Simulation summary

gas-phase reaction Al(CH3CH(CH3)O)(CH3)2 + SiF(OH)(OSiH3)2 → Al(OSiF(OSiH3)2)(CH3CH(CH3)O)(CH3) + CH4, second reactant: a molecular model of a silanol beside a fluoride; surface modeled: silica by transition-state theory with Eckart tunneling on r²SCAN-D4//ωB97X-D3(BJ) (remark: not checked against measurements; overstated, as the saddle lies below the reactants) -> log10 of the rate constant in cm³ molecule⁻¹ s⁻¹ (100 °C, high-pressure limit) -12.6, log10 of the rate constant in cm³ molecule⁻¹ s⁻¹ (200 °C, high-pressure limit) -13.8, log10 of the rate constant in cm³ molecule⁻¹ s⁻¹ (300 °C, high-pressure limit) -14.6, log10 of the rate constant in cm³ molecule⁻¹ s⁻¹ (400 °C, high-pressure limit) -15.1
non-crystalline Si₃N₄ with 4.3 surface NH₂ and 4.3 surface NH per square nanometer, reaction [C5H7O2]* + Hf(NEtMe)4 → NEtMe* + [C5H7O2]Hf(NEtMe)3 (Hf(NEtMe)4 = tetrakis(ethylmethylamido)hafnium) at a full inhibitor layer of acetylacetone (enol) (bound by Hacac + NH2* → C5H7O2* + NH3; 3.4 per nm²), 10 Pa gas pressure, 1.16 nm² cell by transition-state theory on ωB97M-V//r²SCAN+rVV10 (remark: not checked against measurements; from a constrained structure, not a true saddle; its edge-sharing tetrahedra may be unusually reactive; one patch of a glass that a learned potential made; other bonds change too; the slab has a lower form; with estimated vibrations) -> Arrhenius activation energy of the reaction from the adsorbed state (250 °C) 6.11 eV, log10 of the rate constant of the reaction from the adsorbed state in s⁻¹ (250 °C) -45.7, log10 of the reaction probability per collision (250 °C) -58.7
TiO₂ in the anatase structure, biaxially strained (101) film, ε = +3%, space group C2/m by DFT-PBEsol (remark: not checked against measurements) -> lowest zone-center optical phonon (24-atom cell, no LO-TO splitting) 46 cm-1, highest zone-center optical phonon (24-atom cell, no LO-TO splitting) 787 cm-1
a-Y₂O₃ on a-SiO₂, Y atom (bonded to 6 O at 2.14 to 2.45 Å; 3.6 Å into the amorphous Y2O3 from the interface) in a stack by DFT-HSE06 (remark: one small model of the interface) -> intrinsic-atomic-orbital (IAO) charge of Y (ground state) 1.27 e